First-principles data

Formula & Theory & Mo-N bond length in the transition state (breaking bond) [Å] & Transition-state imaginary-mode wavenumber with immobile slab atoms, sign dropped [1/cm] & net Bader charge on the adsorbate in the activated complex [e] & ΔZPE‡ (forward) [eV] \\
\hline
reaction Mo(CH3NCH2)(N(CH3)2)3* → Mo(N(CH3)2)3* + CH3NCH2* on Mo/N-terminated β-Mo2N(001) & rev-vdW-DF2 & 2.98 & 194 & -0.97 & -0.03 \\
MoO((CH3)3CN)* → MoO* + (CH3)3CN* on the Mo(111) surface & rev-vdW-DF2 & 3.19 & 26 & -1.47 & -0.03 \\